First-principles data

B8GaNi9 (space group Cmcm) | DFT-r2SCAN | elastic tensor component C11 416 GPa | elastic tensor component C12 174 GPa | elastic tensor component C13 168 GPa | elastic tensor component C22 364 GPa | elastic tensor component C23 209 GPa | elastic tensor component C33 379 GPa
AcFeO6Te (space group P-31c) | r2SCAN+U | Weiss constant θ -20 K